DFT results

HgGeS [P21/m], temperature: 600, bands: hse06, doping: 20
functional: Boltzmann transport at a constant relaxation time (r2SCAN's bands fitted to HSE06's, with spin-orbit coupling)
n-type Seebeck coefficient S (CRTA, n = 10²⁰ cm⁻³, T = 600 K): -123 uV/K
inertial (conductivity) effective mass at 600 K with 10²⁰ electrons/cm³: 0.14 m_e
complexity factor (n-type, 10²⁰ carriers/cm³, 600 K): 7.7
power factor S²σ at optimal electron doping at 600 K for a relaxation time of 10 fs: 36.1 μW/(cm K²)
(S²σ)_max for electron doping along the highest-PF axis (CRTA, τ = 10 fs, T = 600 K): 71.7 μW/(cm K²)
peak σS² along the most favorable axis relative to σS² along the least favorable axis at equal n-type doping (600 K): 5.7